DFT results

BaSrZrSnO6 (I-4) | DFT-LDA | electron effective mass 0.48 m_e
Pb4SnS4Se (I4mm) | r2SCAN+rVV10 | electron effective mass 0.24 m_e
ordered GaSe0.625Te0.375, freestanding sheet | r2SCAN meta-GGA | electron effective mass 0.20 m_e
Ba2SrHfTi2O9 (Cmmm) | rSCAN (remark: doubtful: the result may have an error that comes from the set-up or the analysis) | electron effective mass 0.75 m_e
Pt4Se3STe4, freestanding sheet | DFT (PBEsol) | electron effective mass 1.96 m_e
TaPO5 (P4/nmm) | WC | electron effective mass 0.86 m_e
AlInSe3 (#161) | DFT (PBE) (remark: doubtful: the gap is so narrow that the bands may be inverted) | electron effective mass 0.05 m_e
InB2AlP4 (Amm2) | PW91 | electron effective mass 0.53 m_e
PtCs2ClF5 (#107) | DFT-LDA | electron effective mass 1.09 m_e
Al3Y2LaO9 (#164) | DFT (PBE) | electron effective mass 0.51 m_e
ordered Sb2S1.5Se1.5 (#31) | r2SCAN+D3(BJ) | electron effective mass 0.39 m_e
Cd2SnS3 (P21/m) | r2SCAN meta-GGA (remark: doubtful: the gap is so narrow that the bands may be inverted) | electron effective mass 0.24 m_e
ordered AlAs0.75Sb0.25 (#25) | r2SCAN meta-GGA | electron effective mass 0.25 m_e
Cu2SO4 (Fddd), sheet, 1 layer | r2SCAN+D3(BJ) | electron effective mass 0.89 m_e
ordered Sn0.5Ge0.5S2 (#10) | PBE+D3(BJ) | electron effective mass 0.50 m_e
Sn4Pt3PdTi4 (#215) | r2SCAN meta-GGA | electron effective mass 1.26 m_e